DFT results

At the transition-state theory on optB88-vdW//r2SCAN+rVV10 level, the reaction [CHO2]* + Ru(EtCp)2 → EtCp* + [CHO2]Ru(EtCp) (Ru(EtCp)2 = bis(ethylcyclopentadienyl)ruthenium) at a full inhibitor layer of HCOOH (bound by HCOOH + OH* → CHO2* + H2O; 4.1 per nm²) on a-SiO2 with a surface OH coverage of 4.1 per nm² (1.45 nm² surface unit cell, gas-phase pressure of 10 Pa) (remark: not checked against measurements; from a constrained structure, not a true saddle; one patch of a glass that a learned potential made; the slab has a lower form; with estimated vibrations) shows a log10 of the net rate per site in s⁻¹, ignoring competing reactions (150 °C) of -30.0, a log10 of the net rate per site in s⁻¹, ignoring competing reactions (250 °C) of -24.9 and a log10 of the net rate per site in s⁻¹, ignoring competing reactions (350 °C) of -21.4. At the transition-state theory on HSE06-D3(BJ)//r2SCAN+rVV10 level, the reaction PhCOOH → C7H5O2* + H* (PhCOOH = benzoic acid) on amorphous Si3N4, surface groups: 4.3 NH2/nm² + 4.3 NH/nm² (1.16 nm² surface unit cell, gas-phase pressure of 10 Pa) (remark: r2SCAN+rVV10 missed its lab check on sticking probabilities; its edge-sharing tetrahedra may be unusually reactive; no saddle was found; one patch of a glass that a learned potential made; the product can fall back, so it assumes a further step that takes 1 s; the slab has a lower form) shows a log10 of the net rate per site in s⁻¹, ignoring competing reactions (150 °C) of 1.6, a log10 of the net rate per site in s⁻¹, ignoring competing reactions (250 °C) of -1.5, a log10 of the net rate per site in s⁻¹, ignoring competing reactions (350 °C) of -3.5 and a log10 of the net rate per site in s⁻¹, ignoring competing reactions (450 °C) of -5.0.